[r²SCAN+U] Ca₂TiWO₆ [P-1]: energy of formation = -3.0 eV/atom